According to GGA-PBE, Ti2IrPdSi4 (Pm) has a density of states N(E) averaged over approximately EF ± 0.4 eV of 0.591 states/eV per atom.

As measured, ScN (Fm-3m) has a band gap of 0.9 eV. According to LAK, rock-salt ScN (Fm-3m) has a theoretical bandgap of 0.57 eV.

At the r²SCAN level, W substituting for Nb in TaNbC2 (R-3m) (1 in 7) shows an energy of substitution of 1.88 eV.

At the GGA-PBE level, Ti5VC6 (C2/m) shows a theoretical bandgap of 0.00 eV.

According to GGA-PBEsol, a neutral vacancy on the O sublattice (site 4 of 6) in ordered Sn0.5Si0.5O2 (P2) (36-atom cell) has an average outward displacement of the defect's nearest neighbors of -0.152 angstrom and a largest displacement of a host atom of 1.727 angstrom.

According to SevenNet-0 (machine-learned potential), ordered AlP0.5As0.5 (R3m) has a mean atomic volume of 22.1 Å3/atom.

Experiment gives the (111) surface of Au (Fm-3m) a work function of 5.33 eV (single crystal, (111) face, recommended from several methods). According to r²SCAN, the (111) surface of Au (Fm-3m) (9.4 Å film) has a work function φ of 5.16 eV.

At the RPBE level, Cu2SnMoS6 (R3) shows a density of states N(E) averaged over approximately EF ± 0.4 eV of 0.380 states/eV per atom.

According to GGA-PBEsol, the (100) surface of Co2Si (Pnma) (4.8 Å film) has a work function φ of 4.69 eV.

At the r²SCAN level, Hf3WC4 (P4/mmm) shows a theoretical bandgap of 0.00 eV.

In the lab, SiO2 (phase not stated) shows a mean surface energy of 0.287 J/m². According to GGA-PBEsol, a (010)-oriented SiO2 surface (Cc) (4.4 Å film) has a surface energy of 0.57 J m-2.

According to LDA, a two-dimensional crystal of WSTe (Cm) (2 layers) (remark: doubtful) has a conduction band minimum below the vacuum level of 4.54 eV.

At the r²SCAN level, a neutral vacancy on the W sublattice (site 1 of 2) in ordered W0.5Mo0.5N (P3m1) (32-atom cell, from the pure elements) shows a ΔEf of -0.24 eV.

At the GGA-PBE level, a (010)-oriented MgSb2 surface (P2_1/m) (4.0 Å film) shows a work function φ of 4.38 eV.

According to GGA-PBEsol, Nb2WCN2 (Amm2) has a density of states N(E) averaged over approximately EF ± 0.2 eV of 0.180 states/eV per atom, a Hill shear modulus of 231.4 GPa and a Hill-averaged Young's modulus of 568.6 GPa.

Experimentally, CsCl (Pm-3m) has an ionisation energy of 7.71 eV (photoelectric threshold). At the GGA-PBEsol level, a (110)-oriented rock salt CsCl surface (12.5 Å film) shows an ionisation energy of 5.46 eV.

According to r²SCAN, a (110)-oriented Ge surface (18.3 Å film, hydrogen-capped) has a theoretical Eg^dir of 1.036 eV.

At the PET-MAD-S 1.6+D3(BJ) (machine-learned potential) level, a neutral Se vacancy (site 2 of 3) in Sb2SeTe2 (P1) (30-atom cell, from the pure elements) shows a ΔEf of 1.66 eV.

According to GGA-PBEsol, a neutral vacancy on the Te sublattice (next to 3 Nb) in NbWSe2Te2 (P3m1) (24-atom cell, from the pure elements) (remark: doubtful: it includes the strain energy of another functional's geometry) has a ΔEf of 1.58 eV.

According to GGA-PBEsol, a S substitutional on N in rock salt ZrN (1 in 16) has a density of states N(E) averaged over approximately EF ± 0.4 eV of 0.318 states/eV per atom.

When AlN (P63mc) is measured, the ionisation energy is 9.5 eV (air-exposed epitaxial film, unchanged after sputter and anneal, synchrotron ARUPS). According to GGA-PBEsol, a (110)-oriented zinc blende AlN surface (4.6 Å film) has an ionisation energy of 5.22 eV.

According to GGA-PBEsol, an Au substitutional on Ag in rock salt AgCl (1 in 16) has an a of 5.470 angstrom, a mean dopant–neighbour distance over the 6 closest atoms of 2.776 angstrom and a relative change in volume per atom of 1.223 %.

According to GGA-PBEsol, As substituting for S in vysotskite (PdS) (P42/m) (1 in 16) has an energy of substitution of 1.13 eV.

At the LDA level, Ag3In4Sb (Pm) shows a density of states N(E) averaged over approximately EF ± 0.4 eV of 0.364 states/eV per atom.

In experiments on bulk RbCl (NaCl type, Fm-3m), the band gap is 8.2 eV. At the MS2 level, a (001)-oriented rock salt RbCl surface (Fm-3m) (13.4 Å film) shows a theoretical Eg^dir of 5.350 eV.

According to GGA-PBE, BiCrO3 (R32) has a formation energy of -1.42 eV per atom.

According to PBE+D3(BJ), bulk Janus 3R-MoSeS has an elastic tensor component C44 of 25.27 GPa, a Γ-point frequency of the computational cell's topmost phonon branch of 437.1 1/cm and an enthalpy of mixing ΔH_mix from the R3m end members MoS2 and MoSe2 of 3.270 meV per atom.

At the GGA-PBE level, Au5Sb (R32) (remark: doubtful) shows a density of states N(E) averaged over approximately EF ± 0.4 eV of 0.285 states/eV per atom.

According to LDA, a (010)-oriented ordered NbAs0.5P0.5 surface (Imm2) (5.1 Å film) has an average distance from each atom to its closest neighbor of 2.487 angstrom, a film thickness (nucleus to nucleus) of 3.362 angstrom and a closest atom–atom distance of 2.436 angstrom.

According to GGA-PBE, the (110) surface of RuNiSi2 (P4/mmm) (6.2 Å film) has a density of states N(E) averaged over approximately EF ± 0.2 eV of 0.508 states/eV per atom.

At the rev-vdW-DF2 level, a sheet of HfSeTe (P3m1) (1 layer) shows a density of states N(E) averaged over approximately EF ± 0.2 eV of 0.255 states/eV per atom.

At the PBE+D3(BJ) level, a (110)-oriented antifluorite Li2Se surface (Fm-3m) (17.0 Å film) shows a theoretical bandgap of 3.05 eV.